When cadmium beryllium sulfide (Cd₃BeS₄) [Pmn2₁, #31] (temperature: 900, bands: hse06, carriers: holes, doping: 19) is calculated with derived from AMSET without the carriers' screening of phonons (r2SCAN's bands fitted to HSE06's, with spin-orbit coupling), and from the phonons' Boltzmann equation (r2SCAN+rVV10), the figure of merit zT at 900 K and optimal hole doping, with κl scaled from its 300 K value is 0.376. We ran derived from AMSET without the carriers' screening of phonons (r2SCAN's bands fitted to HSE06's, with spin-orbit coupling), and from the phonons' Boltzmann equation (r2SCAN) on chalcopyrite zinc tin diphosphide and found that its figure of merit zT at 900 K and optimal hole doping, with κl scaled from its 300 K value is 0.45.